Calculated properties

compound & symmetry & case & method & result \\
\hline
orthorhombic C5HfTa4 & Immm & uniaxial strain ε = +1% along [001] & GGA-PBEsol & density of states within about 0.2 eV of the Fermi level 0.272 states/eV per atom \\
tetragonal La2O2Sb & I4/mmm & in the La2BiO2 lattice & r²SCAN & density of states within about 0.2 eV of the Fermi level 0.169 states/eV per atom \\
orthorhombic AlAsGaN & Pmm2 & uniaxial strain ε = -1% along [001] & PBE+D3(BJ) & density of states within about 0.2 eV of the Fermi level 0.136 states/eV per atom; energy relative to the unstrained cell 0.026 meV/atom; uniaxial stress, positive in tension -0.719 GPa \\
tetragonal AgNb2Ru & P4/mmm & in the Nb2RuCu lattice & r²SCAN & density of states within about 0.2 eV of the Fermi level 0.757 states/eV per atom; mean Fermi velocity 3.146 10⁵ m/s \\
Pb3Ge5 & Pm & - & r²SCAN & density of states within about 0.2 eV of the Fermi level 0.272 states/eV per atom \\
rhombohedral C3Hf4N & R-3m & - & PBE+SOC & density of states within about 0.2 eV of the Fermi level 0.150 states/eV per atom \\
monoclinic IrPd2Si4Ti & Pm & under biaxial strain of +2% in the (001) plane & GGA-PBEsol & density of states within about 0.2 eV of the Fermi level 0.305 states/eV per atom; energy relative to the unstrained cell 8.953 meV/atom; mean in-plane stress, positive in tension 4.929 GPa \\
YSi2 & P6/mmm & +2% biaxial strain in the (0001) plane & rSCAN & density of states within about 0.2 eV of the Fermi level 0.585 states/eV per atom; energy relative to the unstrained cell 8.031 meV/atom; mean in-plane stress, positive in tension 3.560 GPa \\